Ti2AgPdGa2 in #187 was studied in GGA-PBEsol, where its resistivity times mean free path, ρλ (in the basal plane) equals 25.12 10⁻¹⁶ Ω m², its resistivity times mean free path, ρλ (along c) equals 4.388 10⁻¹⁶ Ω m², its Poisson's ratio (Hill average) equals 0.318, its longitudinal speed of sound in a polycrystal equals 5.219 km/s, its transverse speed of sound in a polycrystal equals 2.698 km/s and its elastic Debye temperature equals 362.0 K. Within r²SCAN, Ca2CoPtN in P4/mmm is found to have a resistivity times mean free path, ρλ (in the basal plane) of 85.96 10⁻¹⁶ Ω m², a resistivity times mean free path, ρλ (along c) of 7.132 10⁻¹⁶ Ω m², a Poisson's ratio (Hill average) of 0.287, a longitudinal speed of sound in a polycrystal of 4.904 km/s, a transverse speed of sound in a polycrystal of 2.682 km/s and an elastic Debye temperature of 345.0 K. Y2SbTe in #166 was studied in r²SCAN, where its resistivity times mean free path, ρλ (in the basal plane) equals 18.20 10⁻¹⁶ Ω m² and its resistivity times mean free path, ρλ (along c) equals 21.13 10⁻¹⁶ Ω m². Within vdW-DF-cx, L1₁-ordered PtCu is found to have a resistivity times mean free path, ρλ (in the basal plane) of 6.712 10⁻¹⁶ Ω m² and a resistivity times mean free path, ρλ (along c) of 14.90 10⁻¹⁶ Ω m². Within GGA-PBEsol, Ta2V2CN in #156 is found to have a resistivity times mean free path, ρλ (in the basal plane) of 12.39 10⁻¹⁶ Ω m², a resistivity times mean free path, ρλ (along c) of 12.30 10⁻¹⁶ Ω m², a Poisson's ratio (Hill average) of 0.280, a longitudinal speed of sound in a polycrystal of 6.170 km/s, a transverse speed of sound in a polycrystal of 3.409 km/s and an elastic Debye temperature of 493.8 K. VWP2 in #164 was studied in r²SCAN, where its resistivity times mean free path, ρλ (in the basal plane) equals 17.11 10⁻¹⁶ Ω m² and its resistivity times mean free path, ρλ (along c) equals 9.117 10⁻¹⁶ Ω m². Within r²SCAN, TaAu in #129 is found to have a resistivity times mean free path, ρλ (in the basal plane) of 7.356 10⁻¹⁶ Ω m² and a resistivity times mean free path, ρλ (along c) of 18.24 10⁻¹⁶ Ω m². Hf2TiInC in P4/mmm was studied in GGA-PBEsol, where its resistivity times mean free path, ρλ (in the basal plane) equals 14.27 10⁻¹⁶ Ω m², its resistivity times mean free path, ρλ (along c) equals 20.32 10⁻¹⁶ Ω m², its Poisson's ratio (Hill average) equals 0.261, its longitudinal speed of sound in a polycrystal equals 5.116 km/s, its transverse speed of sound in a polycrystal equals 2.909 km/s and its elastic Debye temperature equals 375.5 K. SrPtGa in #187 was studied in r²SCAN, where its resistivity times mean free path, ρλ (in the basal plane) equals 10.62 10⁻¹⁶ Ω m² and its resistivity times mean free path, ρλ (along c) equals 19.19 10⁻¹⁶ Ω m². WPdSi2 in #123 was studied in SG4, where its resistivity times mean free path, ρλ (in the basal plane) equals 9.605 10⁻¹⁶ Ω m² and its resistivity times mean free path, ρλ (along c) equals 20.05 10⁻¹⁶ Ω m². Rh3Pd in #139 was studied in GGA-PBEsol, where its resistivity times mean free path, ρλ (in the basal plane) equals 4.139 10⁻¹⁶ Ω m² and its resistivity times mean free path, ρλ (along c) equals 5.644 10⁻¹⁶ Ω m². Within GGA-PBEsol, LiZrSe2 in #164 is found to have a resistivity times mean free path, ρλ (in the basal plane) of 12.38 10⁻¹⁶ Ω m² and a resistivity times mean free path, ρλ (along c) of 42.42 10⁻¹⁶ Ω m². Within GGA-PBEsol, BaCuAl3 in #107 is found to have a resistivity times mean free path, ρλ (in the basal plane) of 11.34 10⁻¹⁶ Ω m², a resistivity times mean free path, ρλ (along c) of 19.40 10⁻¹⁶ Ω m², a Poisson's ratio (Hill average) of 0.254, a longitudinal speed of sound in a polycrystal of 5.021 km/s, a transverse speed of sound in a polycrystal of 2.884 km/s and an elastic Debye temperature of 344.1 K. Within r²SCAN, strontium disilicide (SrSi2) in #164 is found to have a resistivity times mean free path, ρλ (in the basal plane) of 35.03 10⁻¹⁶ Ω m², a resistivity times mean free path, ρλ (along c) of 56.53 10⁻¹⁶ Ω m² and an energy relative to the I41/amd structure of -5.58 meV/atom. Within r²SCAN, MoRuGe in #187 is found to have a resistivity times mean free path, ρλ (in the basal plane) of 13.11 10⁻¹⁶ Ω m² and a resistivity times mean free path, ρλ (along c) of 16.17 10⁻¹⁶ Ω m². Within r²SCAN, InRh2Si in #123 is found to have a resistivity times mean free path, ρλ (in the basal plane) of 16.89 10⁻¹⁶ Ω m² and a resistivity times mean free path, ρλ (along c) of 12.25 10⁻¹⁶ Ω m². Within GGA-PBEsol, Ti3AuZn2 in #99 is found to have a resistivity times mean free path, ρλ (in the basal plane) of 16.56 10⁻¹⁶ Ω m², a resistivity times mean free path, ρλ (along c) of 259.7 10⁻¹⁶ Ω m² and a Poisson's ratio (Hill average) of 0.343. Within GGA-PBEsol, LaScPd2 in P4/mmm is found to have a resistivity times mean free path, ρλ (in the basal plane) of 7.801 10⁻¹⁶ Ω m² and a resistivity times mean free path, ρλ (along c) of 11.07 10⁻¹⁶ Ω m². Within r²SCAN, copper germanide (Cu3Ge) in #139 is found to have a resistivity times mean free path, ρλ (in the basal plane) of 8.551 10⁻¹⁶ Ω m², a resistivity times mean free path, ρλ (along c) of 10.51 10⁻¹⁶ Ω m² and an energy relative to the Pm-3m structure of 0.90 meV/atom. Within r²SCAN, Y2SiSe in #166 (at the lattice parameters of Sc2SiSe) is found to have a resistivity times mean free path, ρλ (in the basal plane) of 27.94 10⁻¹⁶ Ω m² and a resistivity times mean free path, ρλ (along c) of 57.23 10⁻¹⁶ Ω m². alpha-calcium (uniaxial strain ∥ [111]: +3%) was studied in GGA-PBEsol, where its resistivity times mean free path, ρλ (in the basal plane) equals 11.56 10⁻¹⁶ Ω m², its resistivity times mean free path, ρλ (along c) equals 13.74 10⁻¹⁶ Ω m², its energy relative to the unstrained cell equals 3.870 meV/atom and its uniaxial stress, positive in tension equals 1.067 GPa. WTaN2 in #156 (at the lattice parameters of WMoN2) was studied in r²SCAN, where its resistivity times mean free path, ρλ (in the basal plane) equals 9.076 10⁻¹⁶ Ω m² and its resistivity times mean free path, ρλ (along c) equals 13.12 10⁻¹⁶ Ω m². Within r²SCAN, Ni2CuTi in #139 is found to have a resistivity times mean free path, ρλ (in the basal plane) of 14.84 10⁻¹⁶ Ω m² and a resistivity times mean free path, ρλ (along c) of 8.992 10⁻¹⁶ Ω m². Within GGA-PBEsol, body-centered cubic lithium metal (uniaxially strained by +2.4% along [001], zero transverse strain) is found to have a resistivity times mean free path, ρλ (in the basal plane) of 9.556 10⁻¹⁶ Ω m², a resistivity times mean free path, ρλ (along c) of 9.578 10⁻¹⁶ Ω m², an energy relative to the unstrained cell of 0.417 meV/atom and a uniaxial stress, positive in tension of 0.286 GPa. TiTaZn4 in P4/mmm was studied in GGA-PBEsol, where its resistivity times mean free path, ρλ (in the basal plane) equals 9.478 10⁻¹⁶ Ω m², its resistivity times mean free path, ρλ (along c) equals 31.93 10⁻¹⁶ Ω m², its Poisson's ratio (Hill average) equals 0.272, its longitudinal speed of sound in a polycrystal equals 4.948 km/s, its transverse speed of sound in a polycrystal equals 2.768 km/s and its elastic Debye temperature equals 375.3 K. ZrAu in P4/mmm was studied in r²SCAN, where its resistivity times mean free path, ρλ (in the basal plane) equals 5.640 10⁻¹⁶ Ω m² and its resistivity times mean free path, ρλ (along c) equals 8.095 10⁻¹⁶ Ω m². BaIr in P63/mmc was studied in r²SCAN (remark: doubtful), where its resistivity times mean free path, ρλ (in the basal plane) equals 80.94 10⁻¹⁶ Ω m². Within GGA-PBEsol, Rh3In in #139 is found to have a resistivity times mean free path, ρλ (in the basal plane) of 21.41 10⁻¹⁶ Ω m² and a resistivity times mean free path, ρλ (along c) of 22.40 10⁻¹⁶ Ω m². Ag3Sn in #139 was studied in r²SCAN, where its resistivity times mean free path, ρλ (in the basal plane) equals 10.75 10⁻¹⁶ Ω m² and its resistivity times mean free path, ρλ (along c) equals 12.13 10⁻¹⁶ Ω m². niobium monosulfide (NbS) in #109 was studied in GGA-PBEsol, where its resistivity times mean free path, ρλ (in the basal plane) equals 9.325 10⁻¹⁶ Ω m² and its resistivity times mean free path, ρλ (along c) equals 16.16 10⁻¹⁶ Ω m². Within GGA-PBEsol, LaIrSb in #194 is found to have a resistivity times mean free path, ρλ (in the basal plane) of 16.66 10⁻¹⁶ Ω m², a resistivity times mean free path, ρλ (along c) of 8.429 10⁻¹⁶ Ω m² and a Poisson's ratio (Hill average) of 0.416. TiHfSb in #107 (at the lattice parameters of TiNbSb) was studied in r²SCAN, where its resistivity times mean free path, ρλ (in the basal plane) equals 18.79 10⁻¹⁶ Ω m² and its resistivity times mean free path, ρλ (along c) equals 8.757 10⁻¹⁶ Ω m².